First-principles data

When Si3Ge (P-4m2) with Ga on 1.04% of the Si sites (3.8×10²⁰ cm⁻³) (ordered alloy, periodic array of neutral dopants, site beside 2 Si and 2 Ge, at the undoped r2SCAN lattice, site symmetry mm2, no spin-orbit coupling) is calculated with TASK on r2SCAN geometries (remark: the same calculation in HSE06 missed its lab check; another form is close in energy, and other methods may prefer it), the optical effective mass of the valence-band holes is 0.302 m_e and the bare free-carrier plasmon energy is 1.31 eV.

When Si at the Ta position (SiTa) in ferroelectric LiTaO3 [No. 161] is calculated with r²SCAN, the net atomic charge of Si from Bader analysis, defect charge state +3 is 3.32 e and the net atomic charge of Si from Bader analysis, defect charge state -1 is 3.31 e.

When the entrance-channel complex of the gas-phase Al(CH3)2Cl + H2O2 → Al(CH3)2(OOH) + HCl protolysis (singlet) is calculated with ωB97X-D3(BJ), the H–Cl distance (bond formed in the reaction) is 2.21 angstrom and the MBO(H–Cl) for the bond formed during the reaction is 0.11.

We ran HSE06 (partly with r2SCAN force constants) + T-matrix and Boltzmann transport on Ni at the Mg position (NiMg) in Mg1 O1 (charge +2, no free-carrier scattering, 1e20 defects/cm³) (remark: the same calculation in r2SCAN missed its lab check on dopants that give free carriers; the defect's scattering is probably a little low) and found that its κL at 200 K is 69.3 W/m-K, its κL at 400 K is 33.8 W/m-K and its κL at 600 K is 22.0 W/m-K.

When the etch step CF4(g) → CF3 (on 1 O) + F (on 1 Zr) (CF4 breaking its C-F bond) on uncovered monoclinic ZrO2 (-111) (1.33 nm² cell) is calculated with r2SCAN+rVV10 (remark: not checked against measurements), the E_ads before reaction (negative = bound) is -0.38 eV and the energy of reaction, separated reactants to product is -2.17 eV.

We ran rev-vdW-DF2//r2SCAN+rVV10 on the reaction SiH3CH3(g) → SiH2CH3* + H* (dissociative adsorption) at the two atoms of one dimer (bare Ge and bare Ge) on clean, fully strained Si0.75Ge0.25(001)-2×1, lattice-matched in plane to Si (strain −1.0%) (2.36 nm² cell) (remark: not checked against measurements; one random arrangement of the alloy) and found that its E_ads before reaction (negative = bound) is -0.48 eV and its product energy referenced to the separated reactants is -1.35 eV.

We ran dielectric-dependent range-separated hybrid r2SCAN on an adjacent V_Mo–H_ad pair in a free-standing 2H-MoTe2 monolayer (remark: such values missed their lab check) and found that its double donor level (+2/+1) above Ev is -0.17 eV, its double donor level (+2/+1) below Ec is 2.07 eV and its ε(+2/+1) vs. vacuum is -5.57 eV.

When an m-HfO2 (011) slab in vacuum (P21/c, 10 cation layers) (bare) is calculated with r2SCAN+rVV10 (remark: not checked against measurements), the ⟨q_Bader⟩ of cations in cation layer 1 (surface layer = 1, average of both faces) is 2.58 e, the ⟨q_Bader⟩ of cations in cation layer 2 (surface layer = 1, average of both faces) is 2.64 e, the ⟨q_Bader⟩ of cations in cation layer 3 (surface layer = 1, average of both faces) is 2.65 e, the ⟨q_Bader⟩ of cations in cation layer 4 (surface layer = 1, average of both faces) is 2.65 e and the ⟨q_Bader⟩ of cations in cation layer 5 (surface layer = 1, average of both faces) is 2.65 e.

When an O atom (neighbours Ga at 1.93 Å (which has 4 O), Ga at 1.98 Å (5 O), In at 2.26 Å (5 O), In at 2.39 Å (4 O); 4.22 Å from the defect) at an O vacancy holding one H (charge 0; as H on metal; the missing O was bonded to 2 In and 1 Ga; nearest metals Ga at 1.8 Å, In at 2.3 Å, In at 2.6 Å, In at 3.7 Å and In at 3.7 Å) in In-Ga-O in the amorphous phase (In:Ga at. ratio 1:1) is calculated with HSE06 on r2SCAN geometries (remark: not checked against measurements; a learned potential made the glass; it may ionize in a larger cell; this form is never the stable one in HSE06), the ¹⁷O Fermi contact term is -107 MHz, the ¹⁷O hyperfine principal value (smallest in magnitude) is -97.0 MHz, the intermediate-magnitude principal value of the ¹⁷O hyperfine tensor is -98.0 MHz and the ¹⁷O hyperfine coupling Azz (largest-magnitude principal value) is -127 MHz.

When Cu on Ga's site in beta-Ga2O3 [C2/m] (charge 0, spin 1, on the Ga site with 6 O at a mean 2.00 Å, about Cs symmetry, nucleus: O with 3 Ga at 1.87 to 2.08 Å and 1 Cu at 1.98 Å, 1.98 Å from the atom with the most spin) is calculated with PBEsol on HSE06 geometries (remark: the sign means little, as η is near 1), the CQ(¹⁷O) is 2.16 MHz.

When an O atom (bonded to 2 Ga and 2 Zn; 2.88 Å from the defect) at an O vacancy holding one H (charge -1; as H on metal; the missing O was bonded to 2 Ga and 1 Zn; nearest metals Ga at 1.4 Å, Zn at 1.5 Å, Ga at 2.1 Å, Zn at 3.1 Å and Ga at 3.3 Å) in Ga-Zn-O in the amorphous phase (Ga:Zn at. ratio 2:1) is calculated with r²SCAN (remark: not checked against measurements; a learned potential made the glass; metals trap two of the electrons, and in HSE06 such forms are almost never as stable as charge +1; without the cell's charged background, about 0.2 eV higher per unit of positive charge; with the core hole its sign may differ), the initial-state contribution to the O 1s binding energy shift from the average over O atoms in the defect-free film is 0.18 eV and the initial-state chemical shift of the O 1s XPS binding energy from the same atom's defect-free value is -0.14 eV.

When the gas-phase dissociative electron attachment e⁻ + GeHEt2 → GeEt2⁻ + H is calculated with CCSD(T)//ωB97X-D3(BJ) (remark: not checked against measurements), the thermodynamic energy threshold E_thr at 0 K is 1.68 eV.

We ran HSE06 ΔSCF on r2SCAN geometries on a Zn atom (neighbours O at 1.95, 2.03 and 2.09 Å; H at 1.53 Å; nearest metal Zn at 2.96 Å; 1.53 Å from the defect) at an O vacancy holding one H (charge -1; as H on metal; the missing O was bonded to 2 In and 1 Zn; nearest metals In at 1.6 Å, In at 1.8 Å, Zn at 2.2 Å, Zn at 2.6 Å and In at 3.4 Å) in underdense amorphous InGaZnO4 of density 5.24 g/cm³ (remark: not checked against measurements; a learned potential made the glass; metals trap two of the electrons, and in HSE06 such forms are almost never as stable as charge +1; without the cell's charged background, about 0.2 eV higher per unit of positive charge) and found that its XPS chemical shift ΔEb of the Zn 2p level relative to its mean in the defect-free film is 0.12 eV.

We ran PBEsol on Si at the Ga position (SiGa) in As1 Ga1 (charge +1) and found that its silicon–arsenic distance for the 4 closest arsenic neighbors is 2.40 angstrom and its Si–As bond-stretching stiffness for each of the 4 As atoms closest to Si is 6.2 eV/Å².

When the stacking fault (4,3) on (0001) in SiC [P63mc] (6H polytype, Zhdanov numbers counted towards the Si face, repeated every 48 Å) is calculated with TASK on r2SCAN geometries (remark: not checked against measurements), the theoretical bandgap narrowing is 0.185 eV, the ΔEv relative to the perfect crystal is 0.002 eV and the conduction band minimum relative to that of the pristine bulk is -0.183 eV.

When the gas-phase reaction Ga(OSiMe3)3 → Ga(OSiMe3)2 + OSiMe3 is calculated with r2SCAN-D4//PBE0-D3(BJ) (remark: not checked against measurements), the bond dissociation enthalpy at 298 K is 423.8 kJ/mol.